{"formula": "electron-induced dipolar dissociation of gaseous Sc(SiH3)Cl2 into ScCl2⁺ and SiH3⁻", "xc": "CCSD(T)//ωB97X-D3(BJ)", "remark": "not checked against measurements", "thermochemical threshold energy at 0 K [eV]": 8.23}
{"formula": "the gas-phase dissociative ionization e⁻ + BH3(PMe3) → BH2(PMe3)⁺ + H + 2 e⁻", "xc": "r²SCAN-D4//ωB97X-D3(BJ)", "remark": "not checked against measurements", "thermochemical threshold energy at 0 K [eV]": 9.77}
{"formula": "ion-pair production in the gas phase (e + RuH(CO)2 → CO⁺ + RuH(CO)⁻ + e)", "xc": "CCSD(T)//ωB97X-D3(BJ)", "remark": "not checked against measurements; a ground state's spin is unsure", "thermochemical threshold energy at 0 K [eV]": 14.45}
{"formula": "the gas-phase dissociative ionization e⁻ + CrBr2 → CrBr + Br⁺ + 2 e⁻", "xc": "PBE0-D3(BJ)//ωB97X-D3(BJ)", "remark": "not checked against measurements", "thermochemical threshold energy at 0 K [eV]": 14.89}
{"formula": "gas-phase DEA channel Ag(PF3) + e⁻ → Ag⁻ + PF3", "xc": "r²SCAN-D4//ωB97X-D3(BJ)", "remark": "not checked against measurements", "thermochemical threshold energy at 0 K [eV]": -0.97}
{"formula": "reaction BF3(thf)(g) + e⁻ → BF3⁻(g) + THF(g)", "case": "thf: tetrahydrofuran", "xc": "PBE0-D3(BJ)//ωB97X-D3(BJ)", "remark": "not checked against measurements", "thermochemical threshold energy at 0 K [eV]": 1.11}
{"formula": "gas-phase dissociative electron attachment e⁻ + GaCl2(NHtBu) → GaCl2 + NHtBu⁻", "xc": "PBE0-D3(BJ)//ωB97X-D3(BJ)", "remark": "not checked against measurements", "thermochemical threshold energy at 0 K [eV]": 2.71}
{"formula": "gas-phase dissociative ionization e⁻ + SbEt3 → SbEt2⁺ + C2H5 + 2 e⁻", "xc": "r²SCAN-D4//ωB97X-D3(BJ)", "remark": "not checked against measurements", "thermochemical threshold energy at 0 K [eV]": 9.40}
{"formula": "gas-phase dissociative ionization e⁻ + ZnH(SiMe3) → Zn(SiMe3) + H⁺ + 2 e⁻", "xc": "r²SCAN-D4//ωB97X-D3(BJ)", "remark": "not checked against measurements", "thermochemical threshold energy at 0 K [eV]": 16.72}
{"formula": "gas-phase dissociative electron attachment e⁻ + AlCpCl → AlCl⁻ + Cp", "xc": "B2GP-PLYP-D3(BJ)//ωB97X-D3(BJ)", "remark": "not checked against measurements", "thermochemical threshold energy at 0 K [eV]": 1.50}
{"formula": "gas-phase dissociative ionization e⁻ + GaMe3(PH3) → GaMe2(PH3)⁺ + CH3 + 2 e⁻", "xc": "ωB97M-V//ωB97X-D3(BJ)", "remark": "not checked against measurements", "thermochemical threshold energy at 0 K [eV]": 8.44}
{"formula": "the gas-phase dissociative ionization e⁻ + BMe(PH3) → B(PH3)⁺ + CH3 + 2 e⁻", "xc": "CCSD(T)//ωB97X-D3(BJ)", "remark": "not checked against measurements; a ground state's spin is unsure", "thermochemical threshold energy at 0 K [eV]": 10.22}
{"formula": "the gas-phase dissociative electron attachment e⁻ + GaH(NH2) → GaH⁻ + NH2", "xc": "ωB97M-V//ωB97X-D3(BJ)", "remark": "not checked against measurements", "thermochemical threshold energy at 0 K [eV]": 2.06}
{"formula": "gas-phase negative ion formation via e⁻ + ReCl4 → ReCl3 + Cl⁻", "xc": "ωB97M-V//ωB97X-D3(BJ)", "remark": "not checked against measurements", "thermochemical threshold energy at 0 K [eV]": -0.39}
{"formula": "formation of the OsBr2⁺/Br⁻ ion pair in electron collisions with free OsBr3 molecules", "xc": "PBE0-D3(BJ)//ωB97X-D3(BJ)", "remark": "not checked against measurements", "thermochemical threshold energy at 0 K [eV]": 8.28}
{"formula": "dissociative attachment process e + LaCl2(NCO) → Cl + LaCl(NCO)⁻ in the gas phase", "xc": "PBE0-D3(BJ)//ωB97X-D3(BJ)", "remark": "not checked against measurements", "thermochemical threshold energy at 0 K [eV]": 4.04}